Compound, Space group, Case, Method, Result
TaO2F (tantalum dioxyfluoride), "P42/mmc, #131", P = 4.5 GPa, DFT (PBE), atomic volume 15.0 Å³ per atom
La3Pb, "Pm-3m, #221", -, DFT (PBEsol), ν (Hill average) 0.276; polycrystalline P-wave velocity 3.071 km/s; polycrystalline shear wave velocity 1.709 km/s; elastic-constant Debye temperature TD 180.5 K